Simulation summary

## aluminum thiophosphate (space group I222)
r²SCAN and r²SCAN+rVV10 results
remark: signs depend on the cell's orientation
electronic contribution to the electro-optic coefficient r41: -1.43 pm/V
electronic contribution to the electro-optic coefficient r52: -1.05 pm/V
electronic contribution to the electro-optic coefficient r63: -1.13 pm/V

## In2Se3 (space group Cc)
r²SCAN and r²SCAN+rVV10 results
remark: signs depend on the cell's orientation
electronic contribution to the electro-optic coefficient r33: -7.91 pm/V
electronic contribution to the electro-optic coefficient r23: 3.12 pm/V
electronic contribution to the electro-optic coefficient r21: -4.17 pm/V
electronic contribution to the electro-optic coefficient r62: -4.10 pm/V
electronic contribution to the electro-optic coefficient r42: 2.93 pm/V
electronic contribution to the electro-optic coefficient r13: 2.16 pm/V

## POF (space group P2$_1$)
r²SCAN and r²SCAN+rVV10 results
remark: signs depend on the cell's orientation
electronic contribution to the electro-optic coefficient r32: -1.73 pm/V
electronic contribution to the electro-optic coefficient r43: -1.58 pm/V
electronic contribution to the electro-optic coefficient r22: -0.51 pm/V
electronic contribution to the electro-optic coefficient r52: 0.59 pm/V
electronic contribution to the electro-optic coefficient r63: 0.54 pm/V
electronic contribution to the electro-optic coefficient r41: 0.46 pm/V

## CaAlAsO (space group P63mc)
r2SCAN results
remark: signs depend on the cell's orientation
electronic contribution to the electro-optic coefficient r13: 0.30 pm/V
electronic contribution to the electro-optic coefficient r51: 0.42 pm/V
electronic contribution to the electro-optic coefficient r33: 0.46 pm/V

## 6H-zinc(II) selenide
r2SCAN results
remark: signs depend on the cell's orientation
electronic contribution to the electro-optic coefficient r33: -2.53 pm/V
electronic contribution to the electro-optic coefficient r13: 1.20 pm/V
electronic contribution to the electro-optic coefficient r51: 1.19 pm/V

## Nd2Be2SiO7 (space group P-421m)
r2SCAN results
remark: signs depend on the cell's orientation
electronic contribution to the electro-optic coefficient r41: -0.18 pm/V
electronic contribution to the electro-optic coefficient r63: -0.17 pm/V

## Sr$_2$SnSeS$_3$ (space group Ama2)
r²SCAN and r²SCAN+rVV10 results
remark: signs depend on the cell's orientation
electronic contribution to the electro-optic coefficient r42: 2.40 pm/V
electronic contribution to the electro-optic coefficient r23: 2.45 pm/V
electronic contribution to the electro-optic coefficient r13: -1.77 pm/V
electronic contribution to the electro-optic coefficient r51: -1.69 pm/V
electronic contribution to the electro-optic coefficient r33: 0.93 pm/V

## BaMgF4 (space group Cmc21)
r2SCAN results
remark: signs depend on the cell's orientation
electronic contribution to the electro-optic coefficient r33: -0.01 pm/V
electronic contribution to the electro-optic coefficient r42: -0.01 pm/V
electronic contribution to the electro-optic coefficient r13: 0.05 pm/V
electronic contribution to the electro-optic coefficient r51: 0.05 pm/V
electronic contribution to the electro-optic coefficient r23: -0.01 pm/V

## SrCaAl$_2$Si$_2$N$_6$ (space group P1)
r2SCAN results
remark: signs depend on the cell's orientation
electronic contribution to the electro-optic coefficient r11: -0.68 pm/V
electronic contribution to the electro-optic coefficient r13: -0.14 pm/V
electronic contribution to the electro-optic coefficient r31: 0.21 pm/V
electronic contribution to the electro-optic coefficient r51: -0.14 pm/V
electronic contribution to the electro-optic coefficient r53: 0.21 pm/V
electronic contribution to the electro-optic coefficient r52: 0.03 pm/V

## sodium zinc orthosilicate (space group Pc)
r2SCAN results
remark: signs depend on the cell's orientation
electronic contribution to the electro-optic coefficient r11: -0.11 pm/V
electronic contribution to the electro-optic coefficient r31: 0.00 pm/V
electronic contribution to the electro-optic coefficient r13: 0.14 pm/V
electronic contribution to the electro-optic coefficient r42: -0.15 pm/V
electronic contribution to the electro-optic coefficient r51: 0.14 pm/V
electronic contribution to the electro-optic coefficient r23: -0.15 pm/V

## CuBe$_2$GaTe$_4$ (space group I$\bar{4}$2m)
r²SCAN and r²SCAN+rVV10 results
remark: signs depend on the cell's orientation
electronic contribution to the electro-optic coefficient r63: -2.00 pm/V
electronic contribution to the electro-optic coefficient r41: -2.00 pm/V

## BaAu$_2$SnSeS$_3$ (space group P1)
r²SCAN and r²SCAN+rVV10 results
remark: signs depend on the cell's orientation
electronic contribution to the electro-optic coefficient r22: 1.94 pm/V
electronic contribution to the electro-optic coefficient r13: -0.72 pm/V
electronic contribution to the electro-optic coefficient r11: 0.69 pm/V
electronic contribution to the electro-optic coefficient r43: -0.70 pm/V
electronic contribution to the electro-optic coefficient r23: 0.47 pm/V
electronic contribution to the electro-optic coefficient r32: -0.66 pm/V